Simulation summary

Cu2AuPtPd (space group Cm) | vdW-DF3-opt1 | volume: 14.1 Å^3/atom
SnTlScBr6 (space group P312), under uniaxial strain of -1.5% in the [1-100] direction | r²SCAN | volume: 36.3 Å^3/atom
AlAgPtW (space group F-43m) | BLYP | volume: 16.6 Å^3/atom
ordered Sn0.25Ge0.75 (space group P3m1), under uniaxial strain of -1% in the [11-20] direction | GFN1-xTB (tight binding) | volume: 26.0 Å^3/atom